Calculated properties

Task: estimate the a learned potential, at 300 K with vibrations, on a structure that the potential relaxed and DFT didn't result for MoSc6O12 (R-3).
Answer: volume at 300 K with vibrations by a learned potential 11.31 Å³ per atom